tetragonal ZrO₂ (space group P4₂/nmc, #137), Co at an interstitial site (Coᵢ) by r²SCAN (remark: a lower state may be missing) => number of unpaired electrons per defect of charge 0 1, number of unpaired electrons per defect of charge -1 0.0, m_loc(Co), q = +7, PAW-sphere projection 1.36 μ_B, m_loc(Co), q = +6, PAW-sphere projection 0.85 μ_B, m_loc(Co), q = +2, PAW-sphere projection 2.50 μ_B, m_loc(Co), q = +1, PAW-sphere projection 1.87 μ_B
InGaZnO₄ quenched into the amorphous state at 3 K ps⁻¹, H atom (neighbours Zn at 1.65 Å (which has 4 O), Zn at 1.82 Å (5 O); nearest O at 2.73 and 2.73 Å) at interstitial H (charge -1; as H on metal; nearest metals Zn at 1.6 Å, Zn at 1.8 Å, Ga at 3.0 Å, Zn at 3.4 Å and Zn at 3.4 Å) by LAK on r2SCAN geometries (remark: such values missed their lab check, which had only other elements; a learned potential made the glass; usually not the lowest form at this charge; includes a lasting rearrangement of the glass) => ²H quadrupole coupling constant C_Q 0.042 MHz, quadrupolar asymmetry parameter ηQ 0.73
CrB-type VB, at the r2SCAN equilibrium geometry, lattice constants ordered c < a < b by HSE06 + Boltzmann transport with a constant mean free path (remark: the same calculation in r2SCAN missed its lab check) => single-band carrier concentration at 295 K from the absolute value of the mean RH 0.858 ×10²² cm⁻³, Hall mobility μH at 295 K per nanometer of mean free path 5.01 cm2/V·s
otherwise H-passivated 4H-SiC (0001̄) surface, reaction H(g) + SiH3* → SiH2* + H2(g) (abstraction by a radical) at a surface C atom, an adjacent C capped with H, A_cell = 0.98 nm² by RPBE//r2SCAN+rVV10 (remark: r2SCAN+rVV10 missed its lab check on barriers; the saddle may be that of another motion) => Ea (from the adsorbed state) 0.02 eV, ΔE‡ relative to separated reactants 0.08 eV, E(TS) − E(adsorbed products) 0.88 eV, effective barrier with desorption included (largest climb from any state to a later one along the reaction path) 0.08 eV
amorphous SiO2 with 4.1 OH per nm², F atom (bonded to B; one of 2 alike) of intact adsorbed BF3, coverage 0.69 per nm² by PBEsol ΔSCF on r2SCAN+rVV10 geometries (remark: not checked against measurements; one small patch, and a learned potential made the glass; the surface is metastable, as it has a lower form; at best metastable, as a reacted form is lower) => F 1s core-level shift with respect to B-bound F in gaseous BF₃ -2.58 eV
a 3-atom Pt cluster on hydroxylated α-Al2O3(0001), with 15.3 bridging OH per nm², lowest form found, unreacted with the surface by PBEsol (remark: the same calculation in r2SCAN+rVV10 missed its lab check; the program warned about an electronic state) => energy released per atom when isolated adatoms aggregate into the cluster (positive if exothermic) 1.36 eV, energy cost of splitting off one atom as an isolated adatom 2.38 eV, formation energy per metal atom (reference: bulk metal) 2.85 eV, binding energy per atom relative to free atoms (positive = bound) 3.57 eV
cyclo[C(CH2CH3)(SiI3)CHCHCHCH] adsorbed on Ru/Si-terminated CsCl-type RuSi(110) by r2SCAN+rVV10//rev-vdW-DF2 (remark: the same calculation in rev-vdW-DF2 missed its lab check on binding energies) => ΔG of adsorption at 200 °C and a pressure of 10 Pa, harmonic adsorbate model -0.08 eV, ΔG of adsorption at 300 °C and a pressure of 10 Pa, harmonic adsorbate model 0.21 eV, ΔG of adsorption at 400 °C and a pressure of 10 Pa, harmonic adsorbate model 0.50 eV
electron-impact fragmentation of AuBr₃ gas into a rearranged AuBr₂⁺ cation and the atomic anion Br⁻ by CCSD(T)//ωB97X-D3(BJ) (remark: not checked against measurements; a ground state's spin is unsure) => minimum energy thermochemically required for the reaction at 0 K 7.79 eV
a-Al₃O₃N, reaction Al-O + H2O → Al-OH + H-O of one molecule with one Al-O bond, one 1.74 Å Al-O bond singled out for a low TS, attacked Al center bearing 3 O and 1 N, outgoing O attached to 3 Al with its other bonds 117° and 126° from the one that breaks by transition-state theory on r2SCAN+rVV10 (remark: not checked against measurements; a learned potential made the glass; other bonds change too; the search is unsure in glasses with a metal; the attacked bond doesn't fully break; no tunnelling or back reaction) => common logarithm of the rate per bond in s⁻¹ at sorption equilibrium with 1 bar of gas at 400 °C 2.5, common logarithm of the rate per bond in s⁻¹ at sorption equilibrium with 1 bar of gas at 900 °C 3.4
BPSG with an atomic ratio B:P:Si = 3:2:14 (modeled as Si₂₈B₆P₄O₇₅), reaction B-O + HF → B-F + H-O of one molecule with one B-O bond, for cleavage of an individual 1.37 Å B–O bond chosen for a low-lying transition state, target B bearing 3 O, departing O shared by 1 B and 1 Si, bridging angle 127° by r2SCAN+rVV10 (remark: not checked against measurements; the glass is a bond-switching model) => encounter complex energy relative to the infinitely separated molecule and glass -0.47 eV
AlI adsorbed on the Al-terminated (110) surface of γ-TiAl by rev-vdW-DF2 (remark: this method missed its lab check) => binding energy to the surface (negative if bound) -2.47 eV, formation energy relative to Al(s), HI(g) and H₂(g) -1.97 eV
pristine Ru(0001), reaction MoCl5 → MoCl4* + Cl* at a full inhibitor layer of pyridine (bound by pyridine → pyridine*; 2.5 per nm²), lateral cell area: 1.57 nm² by r2SCAN+rVV10 (remark: includes a rearrangement of the surface; the inhibitors move aside, over an unknown barrier) => atoms-in-molecules (AIM) charge of the reacting Mo atom at the transition state 1.47 e, atoms-in-molecules (AIM) charge of the reacting Cl atom at the transition state -0.53 e
gas-phase reaction between NbF₅ and SiCl₂ yielding the insertion product Nb(SiCl₂F)F₄ by ωB97X-D3(BJ) => niobium–fluorine distance across the broken bond in the product 3.57 Å, Mayer's bond order for the ruptured niobium-fluorine bond in the reaction product 0.00, product Nb-Si bond length (bond formed by the reaction) 2.60 Å, MBO of the newly formed Nb–Si bond in the product 0.93, product Si-F bond length (bond formed by the reaction) 1.59 Å, MBO of the newly formed Si–F bond in the product 1.19
HfF₄(100), ligand transfer F* + Al(CH3)3 → CH3* + AlF(CH3)2, which hands CH3 to a top Hf atom (originally bonded to 6 F), lateral cell area of 1.52 nm² by transition-state theory on HSE06-D3(BJ)//r2SCAN+rVV10 (remark: r2SCAN+rVV10 missed its lab check on barriers; a higher saddle may lie on the way; the products lie above the transition state) => log10 of the rate constant (s⁻¹) from the adsorbed state at 150 °C 10.8, log10 of the rate constant (s⁻¹) from the adsorbed state at 250 °C 11.2, log10 of the rate constant (s⁻¹) from the adsorbed state at 350 °C 11.4
the reaction CHNH2* → NH2* + CH* on Rh(111) by harmonic transition-state theory on optB88-vdW//rev-vdW-DF2 (remark: the same calculation in rev-vdW-DF2 missed its lab check on barriers) => log10 of the forward rate coefficient in s⁻¹ at 200 °C 3.7, log10 of the forward rate coefficient in s⁻¹ at 300 °C 5.4, log10 of the forward rate coefficient in s⁻¹ at 400 °C 6.7, log10 of the reverse rate constant in s⁻¹ at 300 °C, per site at unit coverages 1.1
interstitial Rh in amorphous NbN, relaxed from the largest voids, site-averaged by PBEsol on r2SCAN geometries (remark: the same calculation in r2SCAN missed its lab check; a learned potential made the glass; the glass settled further at some sites; single hops understate the barrier to diffusion) => minimum migration energy for one hop 1.70 eV, saddle-point solution energy of the lowest-barrier hop vs. bulk Rh 1.79 eV